Calculated properties

We ran MACE-MPA-0 (machine-learned potential) on Cu4ZrS4 in I-42m and found that its C44 is 33.89 GPa, its Poisson's ratio (Voigt–Reuss–Hill average) is 0.280, its longitudinal sound velocity vl (polycrystalline) is 4.993 km s⁻¹, its S-wave velocity of the polycrystalline material is 2.761 km s⁻¹ and its ΘD (elastic) is 345.2 K. We ran PET-MAD-S 1.6 (machine-learned potential) on HfNbCSn in P-6m2 and found that its C44 is 98.36 GPa, its Poisson's ratio (Voigt–Reuss–Hill average) is 0.254, its longitudinal sound velocity vl (polycrystalline) is 4.820 km s⁻¹, its S-wave velocity of the polycrystalline material is 2.769 km s⁻¹ and its ΘD (elastic) is 359.1 K.